{"formula": "GeIrS", "sg": "P21/c", "case": "(001) surface", "xc": "r2SCAN", "surface energy [J/m²]": 1.15}
{"formula": "Sm6SbO12", "sg": "R-3", "case": "(21-31) surface", "xc": "r2SCAN", "surface energy [J/m²]": 0.91}
{"formula": "Sr2CuTeO6(100) surface", "sg": "I4/m", "xc": "r2SCAN", "surface energy [J/m²]": 1.23}
{"formula": "La2Te(112) surface", "sg": "I4/mmm", "xc": "PBEsol", "surface energy [J/m²]": 0.78}
{"formula": "LaTeCl(201) surface", "sg": "P4/nmm", "xc": "r2SCAN+rVV10", "surface energy [J/m²]": 0.66}
{"formula": "Nb2O2(Se2O5)(SeO3)2(010) surface", "sg": "Pc", "xc": "r2SCAN", "surface energy [J/m²]": 0.57}
{"formula": "Ac5Pt2O12(001) surface", "sg": "C2/m", "xc": "r2SCAN", "surface energy [J/m²]": 0.95}
{"formula": "Pb2SnO4", "sg": "P42/mbc", "case": "(100) surface", "xc": "r2SCAN+rVV10", "surface energy [J/m²]": 0.56}